Computed values

Q: What does r2SCAN with HSE06 band edges give for Sr-site Er in Sr<sub>2</sub>MgH<sub>6</sub> (space group P-3m1, no. 164) (in equilibrium with the phases into which the crystal would decompose) (remark: further charges may be stable)?
A: The formation energy with the Fermi level at midgap is 0.38 eV.

Task: estimate the r2SCAN+rVV10 result for the (001) surface of LaSeCl (space group Pnma) (ending in Cl over La).
Answer: mean in-plane tensile surface stress 0.8 N/m

Task: estimate the HSE06 result for the (100) surface plane of Ti<sub>6</sub>Ga<sub>2</sub>O (space group Fm-3m, no. 225) (terminated by Ti<sub>4</sub>O over Ti<sub>2</sub>Ga<sub>2</sub>, from the bulk band edges).
Answer: VBM depth below vacuum 4.23 eV

Q: What does r2SCAN+rVV10 with HSE06 band edges give for P-site Se in monoclinic germanium phosphide (site 4i at 0.04 0 0.33, in the growth that favours it most)?
A: The formation energy with the Fermi level at midgap is 0.82 eV.